Simulation summary

An yttrium-on-hafnium substitution in ordered Hf₀.₅Zr₀.₂₅Ti₀.₂₅Se₂ (P2/m) (substitution level 1/6) was studied in MACE-MPA-0+D3(BJ) (machine-learned potential), where its ΔE_sub equals -0.03 eV. Bi substituting for S (site 5 of 7) in Ta2W2S7Te (P3m1) (1 in 21) was studied in HSE06+D3(BJ), where its ΔE_sub equals 2.09 eV. Sb substituting for Ti in Ti2AlN (P63/mmc) (1 in 16) was studied in PET-OMAD-S (machine-learned potential), where its ΔE_sub equals 4.45 eV. A nickel-on-vanadium substitution in B2 VRu (substitution level 1/16) was studied in r²SCAN, where its ΔE_sub equals -0.35 eV.